{"compound": "CdO₅Se₂", "space_group": "#15", "method": "hybrid DFT (HSE06)", "theoretical least direct gap [eV]": 4.70, "theoretical band gap with spin-orbit coupling [eV]": 4.55}